A gain peak (mostly the symmetric C-H stretch of CH3 bonded to C) in the infrared difference spectrum (after less before, reacting groups only, field normal to the surface, 20 cm-1 line width) of the step O-H* + Hf(MeCp)2Me(OMe) → O-Hf(MeCp)2(OMe)* + CH4 on (101) surface of α-cristobalite SiO2 with 4.9 Q³ silanols/nm² (1.6 nm² surface cell) was studied in r²SCAN+rVV10 (remark: such values missed their lab check in r2SCAN+rVV10; the product may have lower forms), where its harmonic wavenumber equals 3024 cm-1.

the Σ67 (972)[-111] symmetric tilt grain boundary in bcc Mo was studied in DFT-r2SCAN, where its radius of the largest interstitial hole, to the nearest nucleus equals 2.11 Å.

the product complex of the gas-phase protolysis Ir(EtCp)(chd) + CH3OH → Ir(CH3O)(chd) + EtCpH (singlet; EtCpH: 1-ethylcyclopentadiene, chd: 1,3-cyclohexadiene) was studied in PW6B95-D3(BJ)//ωB97X-D3(BJ) (remark: not checked against measurements), where its enthalpy at 298 K relative to the separated reactants equals 93.5 kJ/mol.

Within r²SCAN-D4//ωB97X-D3(BJ), the gas-phase dissociation TaCl4(OEt) → TaCl3(OEt) + Cl (remark: not checked against measurements) is found to have a bond dissociation energy at 0 K of 4.02 eV.

Within scalar-relativistic Hartree-Fock, a neutral H atom interacting with a neutral Kr atom in vacuum (energy: CM frame, scattering: classical, potential: repulsive part, state: lowest found) (remark: not checked against measurements) is found to have a momentum-transfer cross section (at 100 eV) of 1.02 Å², a momentum-transfer cross section (at 300 eV) of 0.434 Å², a momentum-transfer cross section (at 1000 eV) of 0.146 Å² and a momentum-transfer cross section (at 3000 eV) of 0.0465 Å².

Within DFT-r2SCAN, an In atom (with a share of the trapped electrons; neighbours O at 2.15, 2.21, 2.30 and 2.33 Å; nearest metal Zn at 2.58 Å; 1.74 Å from the defect) at an O vacancy (charge 0; the missing O was bonded to 2 In and 2 Zn; nearest metals In at 1.7 Å, Zn at 1.8 Å, In at 2.4 Å, Ga at 3.0 Å and Zn at 3.5 Å) in am-InGaZnO4 (remark: such values missed their lab check, which had only other elements; a learned potential made the glass; includes a lasting rearrangement of the glass) is found to have a quadrupole coupling C_Q of ¹¹⁵In of 189 MHz and a field-gradient asymmetry η of 0.61.

Within rev-vdW-DF2, a ScBr3 surface species on ScSi(010) with Sc and Si in the topmost layer (axis lengths c < a < b) (remark: this method missed its lab check on binding energies; the program warned about an electronic state) is found to have a harmonic free energy of adsorption at 10 Pa (200 °C) of -2.65 eV, a harmonic free energy of adsorption at 10 Pa (300 °C) of -2.38 eV and a harmonic free energy of adsorption at 10 Pa (400 °C) of -2.10 eV.

Within r²SCAN+rVV10, SiH2(NEt2)2 adsorbed on fluorinated monoclinic ZrO2(-111), with 18.0 F per nm² (coverage 0.75 per nm², intact) (remark: the surface is metastable, as it has a lower form; a bond of the surface opens) is found to have a deformation energy of the surface of 0.30 eV, a deformation energy of the adsorbate of 0.14 eV, an interaction energy of the deformed adsorbate and surface of -1.49 eV and a nonlocal dispersion term of the adsorption energy of -0.67 eV.